| Crystal | Symmetry | Method | Result |
|---|---|---|---|
| Cs2CdV2O6Cl2 | Cm | DFT-r2SCAN | field gradient Vzz (V) -3.40 ×10²¹ V/m²; field gradient's asymmetry (V) 0.97; quadrupole coupling size (V) 4.28 MHz; highest NQR line (V) 0.824 MHz |
| Na2Zn3F8 | C2/m | DFT-r2SCAN | field gradient Vzz (Na) -0.41 ×10²¹ V/m²; field gradient's asymmetry (Na) 0.04; quadrupole coupling size (Na) 1.04 MHz; highest NQR line (Na) 0.519 MHz |
| Y2ScAuN | P4/mmm | DFT-r2SCAN | field gradient Vzz (Y) -10.3 ×10²¹ V/m²; field gradient's asymmetry (Y) 0.05; field gradient Vzz (Sc) -11.9 ×10²¹ V/m²; field gradient's asymmetry (Sc) 0.00; quadrupole coupling size (Sc) 63.4 MHz; highest NQR line (Sc) 13.6 MHz |
| TaNbNiP | P21/m | DFT-r2SCAN | field gradient Vzz (P) 0.84 ×10²¹ V/m²; field gradient's asymmetry (P) 0.59 |
| K2AgSb | Cmcm | r2SCAN+rVV10 | field gradient Vzz (K) -1.00 ×10²¹ V/m²; field gradient's asymmetry (K) 0.57; quadrupole coupling size (K) 1.46 MHz; highest NQR line (K) 0.767 MHz; field gradient Vzz (Ag) -18.6 ×10²¹ V/m²; field gradient's asymmetry (Ag) 0.16 |
| Hf2NbGa | P4/mmm | DFT-r2SCAN | field gradient Vzz (Hf) 1.86 ×10²¹ V/m²; field gradient's asymmetry (Hf) 0.00; quadrupole coupling size (Hf) 152 MHz; highest NQR line (Hf) 32.6 MHz; field gradient Vzz (Nb) 8.12 ×10²¹ V/m²; field gradient's asymmetry (Nb) 0.00 |
| BaRhSn2 | Cmcm | DFT-r2SCAN | field gradient Vzz (Ba) -9.85 ×10²¹ V/m²; field gradient's asymmetry (Ba) 0.83; quadrupole coupling size (Ba) 56.2 MHz; highest NQR line (Ba) 31.2 MHz; field gradient Vzz (Rh) -3.24 ×10²¹ V/m²; field gradient's asymmetry (Rh) 0.56 |
| TlIn2GaF6 | R-3 | DFT-r2SCAN | field gradient Vzz (Ga) -2.22 ×10²¹ V/m²; field gradient's asymmetry (Ga) 0.02; quadrupole coupling size (Ga) 9.17 MHz; highest NQR line (Ga) 4.58 MHz; field gradient Vzz (F) 7.63 ×10²¹ V/m²; field gradient's asymmetry (F) 0.45 |